Simulation summary

[r2SCAN ΔSCF on r2SCAN+rVV10 geometries] GaN(10-10) (clean surface), surface N atom (bonded to 3 Ga, and to Si of the adsorbate; level with the adsorbate-free surface's top heavy atom) beside reacted SiH4 (split into SiH3 (on N) and H (on Ga)), adsorbed at a surface density of 1.01 × 10¹⁴ per cm² (remark: its lab check passed, but had no case like this; other products may be lower): N 1s BE (vs. E_vac of the adsorbate-free surface, one-point calibration to experiment) = 402.41 eV, N 1s core-level shift with respect to the substrate line = 0.62 eV, initial-state part of BE(N 1s) − BE(substrate N 1s) = 0.19 eV, final-state term of ΔEB(N 1s) relative to the substrate peak = 0.43 eV
[r2SCAN with semicore states] non-crystalline In-Zn oxide of metal composition In:Zn = 1:5, Zn atom (bonded to 5 O at 1.97 to 2.26 Å), quenched sample no. 5, free of defects (remark: such values missed their lab check; a learned potential made the glass): nuclear quadrupole coupling constant C_Q of ⁶⁷Zn = -18.7 MHz
[r²SCAN] RuO2 [P42/mnm], rutile-type structure, in shear on (001) along [010], other stresses relaxed: d(Ru–O) of the most stretched bond at shear strain γ = 0% = 1.984 Å, d(Ru–O) of the most stretched bond at shear strain γ = 1.4% = 1.988 Å, d(Ru–O) of the most stretched bond at shear strain γ = 3.5% = 1.994 Å, d(Ru–O) of the most stretched bond at shear strain γ = 7% = 2.005 Å, d(Ru–O) of the most stretched bond at shear strain γ = 10.5% = 2.016 Å, d(Ru–O) of the most stretched bond at shear strain γ = 14% = 2.028 Å
[r2SCAN on r2SCAN+rVV10 geometries] bare amorphous Al2O3, surface O atom (bonded to 3 Al; 1.3 Å below the adsorbate-free surface's top heavy atom) beside intact adsorbed pyridine, coverage 0.90 per nm² (remark: one small patch, and a learned potential made the glass; a bond of the surface opens): Bader effective charge of oxygen in the ground state = -1.65 e, q_Bader(O) with the core hole (hole charge included) = -0.92 e
[r²SCAN] Ru2Al3 [I4/mmm], B migration by the interstitial mechanism, at the highest saddle for diffusion in three dimensions, B next to 2 Ru and 2 Al (remark: rough, from a coarse k-mesh): V_rel = 13.3 Å3
[r²SCAN] non-crystalline In-Zn oxide of metal composition In:Zn = 1:1, In atom (bonded to 5 O; 2.95 Å from the defect) at an O vacancy holding two H (charge +2; as one H on metal and a hydroxyl; the missing O was bonded to 2 In and 2 Zn; nearest metals Zn at 1.9 Å, In at 2.1 Å, Zn at 2.6 Å, In at 3.0 Å and In at 3.6 Å) (remark: such values missed their lab check, which had only other elements; a learned potential made the glass): ¹¹⁵In NMR quadrupolar coupling parameter C_Q = -104 MHz, quadrupole asymmetry parameter η = 0.70
[r²SCAN] amorphous Ga2O3, O atom (bonded to 3 Ga; 3.69 Å from the defect) (the lower in coupling of 2 such) at interstitial H (charge -1; as H on metal; nearest metals Ga at 1.5 Å, Ga at 2.6 Å, Ga at 3.4 Å, Ga at 3.4 Å and Ga at 3.5 Å) (remark: such values missed their lab check; a learned potential made the glass; usually not the lowest form at this charge): C_Q(¹⁷O) = 4.91 MHz, quadrupole asymmetry parameter η = 0.38
[GGA-PBEsol] diffusion of Cl along the fcc Rh Σ5 (310)[001] symmetric tilt GB (remark: the same calculation in r2SCAN missed its lab check): diffusion barrier of the Cl_RhV_Rh pair along [001] = 1.41 eV, diffusion barrier of the Cl_RhV_Rh pair along [1-30] = 1.39 eV, Cl interstitial/interstitialcy migration energy, [1-30] direction = 1.14 eV
[rev-vdW-DF2] solid Ta(C5Me5)2H3, molecular crystal, space group P21/c, 8 formula units per primitive cell: average Ta–C bond length = 2.417 Å, closest intermolecular C···H contact = 2.61 Å, minimum intermolecular H–H distance = 2.09 Å, minimum intermolecular C–C distance = 3.44 Å
[rev-vdW-DF2] atomic H adsorbed on Ru(0001) precovered with 1.9 Me-amd per nm², 1.59 nm² cell, Me-amd: N,N'-dimethylacetamidinate: shortest adsorbate-to-substrate H–Ru bond distance = 1.91 Å
[TASK] carbon substituting for oxygen near the interface of amorphous HfO2 on amorphous In3GaZn2O8, in the amorphous In3GaZn2O8, 2.5 Å away from interface 1 (remark: one site in one model; one charge is only metastable; the glass itself may hold the carrier; includes a wider rearrangement of the stack; its depth differs with its charge; the same calculation in HSE06 missed its lab check): (+4/+3) charge transition level above the a-In3GaZn2O8 VBM = 2.76 eV, (+2/+1) charge transition level above the a-In3GaZn2O8 VBM = 2.94 eV
[LDA on r2SCAN+rVV10 geometries] wurtzite AlN (0001) slab model (space group P63mc, 7 cation layers, no substrate), p(2×2), +P face capped with 3 OH⁻ and −P face with 3 H⁺, 1 La on Al sites per 33 Å², dopants in the central layers (remark: not checked against measurements; sensitive to the arrangement of H; its sign can depend on which middle layer the dopants took): dopant-induced shift in the vacuum-level step ΔE_vac (P+ surface minus P− surface) = -0.23 eV